DFT results

| crystal | symmetry | theory | calculated smallest valence-to-conduction band gap at the same k-point [eV] | lab value |
|---|---|---|---|---|
| chalcopyrite CuGaS2 | #122 | GGA-PBE | 0.864 | band gap = 2.33 eV |